DFT results

compound	symmetry	case	theory	lowest optical phonon at the zone centre (negative if imaginary) [cm⁻¹]
hexagonal Mn₃Ge	-	-2.25% uniaxial strain along [0001]	GGA-PBEsol	127.5
Ga₅N₂As₃	R3m	-	r²SCAN	48.92